Within harmonic transition-state theory on optB88-vdW//rev-vdW-DF2, the elementary step H2O(ads) + Cl(ads) → HCl(ads) + OH(ads) on the Al-terminated (110) surface of Al3Ti (remark: the same calculation in rev-vdW-DF2 missed its lab check on barriers) is found to have a log10(k_rev/s⁻¹) at 300 °C, per site at unit coverages of 10.3.
the reaction TiF4* + Si* → TiF3* + SiF* on Si-terminated C49-TiSi2(021) (axes a < c < b) was studied in harmonic transition-state theory on optB88-vdW//rev-vdW-DF2 (remark: the same calculation in rev-vdW-DF2 missed its lab check on barriers; the surface itself rearranges; DFT didn't follow the whole path), where its log10(k_rev/s⁻¹) at 300 °C, per site at unit coverages equals 2.5.
Within harmonic transition-state theory on RPBE//rev-vdW-DF2, the reaction SiI* → I* + Si* on Ni-terminated δ-Ni2Si(100) (axes b < a < c) (remark: the surface itself rearranges) is found to have a log10(k_rev/s⁻¹) at 300 °C, per site at unit coverages of 5.1.
Within harmonic transition-state theory on r²SCAN+rVV10//rev-vdW-DF2, the reaction Al(CH3CH(CH2)CH3)* + H* → Al* + CH3CH(CH3)CH3* on Al-terminated RuAl(100) (remark: the same calculation in rev-vdW-DF2 missed its lab check on barriers) is found to have a log10(k_rev/s⁻¹) at 300 °C, per site at unit coverages of -1.9.
Within harmonic transition-state theory on RPBE//rev-vdW-DF2, the reaction Ir(cyclo[CH2CHCHCHCHCH])(MeCp)* → Ir(MeCp)* + cyclo[CH2CHCHCHCHCH]* on Ir(211) (remark: an earlier saddle may be higher) is found to have a log10(k_rev/s⁻¹) at 300 °C, per site at unit coverages of 4.2.
Within harmonic transition-state theory on optB88-vdW//rev-vdW-DF2, the loss of one H atom from adsorbed SiHCH2CHCH2 to the Ni/Si-terminated NiSi(111) surface, leaving SiCH2CHCH2* and H* (remark: the same calculation in rev-vdW-DF2 missed its lab check on barriers; a pose that displaces a surface atom is lower; the saddle is mainly another motion than the bond's breaking) is found to have a log10(k_rev/s⁻¹) at 300 °C, per site at unit coverages of 5.1.
Within harmonic transition-state theory on optB88-vdW//rev-vdW-DF2, MoBr4* + Si* → MoBr3* + SiBr* on Si-terminated tetragonal MoSi2(112) (remark: the same calculation in rev-vdW-DF2 missed its lab check on barriers; the surface itself rearranges; a lower path, on which other bonds change too, may exist) is found to have a log10(k_rev/s⁻¹) at 300 °C, per site at unit coverages of -6.4.
Within harmonic transition-state theory on rev-vdW-DF2, the surface reaction MoO(CH3)Cl2_ads → MoO(CH3)Cl_ads + Cl_ads on single-crystal Mo(110) (remark: this method missed its lab check on barriers) is found to have a log10(k_rev/s⁻¹) at 300 °C, per site at unit coverages of 7.2.
surface decomposition of SiClF3* to SiClF2* + F* on the Si termination of Mo3Si(110) was studied in harmonic transition-state theory on RPBE//rev-vdW-DF2, where its log10(k_rev/s⁻¹) at 300 °C, per site at unit coverages equals -0.8 and its log10 of the reactive uptake coefficient per gas-surface collision at T = 300 °C equals -14.7.
Within harmonic transition-state theory on rev-vdW-DF2, the reaction Ru(dmbd)(CO)3* + O* → Ru(dmbd)(CO)2* + CO2* on Ru(0001) (dmbd: 2,3-dimethylbutadiene) (remark: this method missed its lab check on barriers; only an estimate, as no saddle converged) is found to have a log10(k_rev/s⁻¹) at 300 °C, per site at unit coverages of 5.9.
the reaction EtCpH* → (EtCp)* + H* on Al/Ni-terminated NiAl(110) (EtCpH: 1-ethylcyclopentadiene) was studied in harmonic transition-state theory on RPBE//rev-vdW-DF2, where its log10(k_rev/s⁻¹) at 300 °C, per site at unit coverages equals 9.7 and its log10 of the reactive uptake coefficient per gas-surface collision at T = 300 °C equals -12.5.
the reaction RhCp(CO)2* → Rh(cyclo[CCHCHCHCH])(CO)2* + H* on Rh(111) was studied in harmonic transition-state theory on optB88-vdW//rev-vdW-DF2 (remark: the same calculation in rev-vdW-DF2 missed its lab check on barriers; a ligand is bound by another atom than usual; it probably has a faster way to split), where its log10(k_rev/s⁻¹) at 300 °C, per site at unit coverages equals 1.6.
Within harmonic transition-state theory on r²SCAN+rVV10//rev-vdW-DF2, Al(CH3)2Br(ads) → Al(CH3)2(ads) + Br(ads) on Al-terminated γ-TiAl(110) (remark: the same calculation in rev-vdW-DF2 missed its lab check on barriers; a lower minimum than the products' lies just after the saddle; the slab's lower magnetic state isn't used) is found to have a log10(k_rev/s⁻¹) at 300 °C, per site at unit coverages of 13.1.
Within harmonic transition-state theory on r²SCAN+rVV10//rev-vdW-DF2, the fragmentation of adsorbed Al(C2H5)Br into AlBr and C2H5 adspecies on Al-terminated Al3Ta(110) (remark: the same calculation in rev-vdW-DF2 missed its lab check on barriers; the surface itself rearranges; the saddle has no imaginary mode on a rigid slab) is found to have a log10(k_rev/s⁻¹) at 300 °C, per site at unit coverages of 11.2.
Within harmonic transition-state theory on RPBE//rev-vdW-DF2, surface decomposition of CH2CC* to CHCC* + H* on the Si termination of TaSi2(10-12) (remark: the surface itself rearranges) is found to have a log10(k_rev/s⁻¹) at 300 °C, per site at unit coverages of 5.0.
Within harmonic transition-state theory on rev-vdW-DF2, the dissociation of Mo(NH)(CO)4* into Mo(CO)4* and NH* on Mo/N-terminated β-Mo2N(001) (remark: this method missed its lab check on barriers; a bond is so stretched that an adsorbate may be little more than its pieces; a ligand is bound by another atom than usual) is found to have a log10(k_rev/s⁻¹) at 300 °C, per site at unit coverages of 6.8.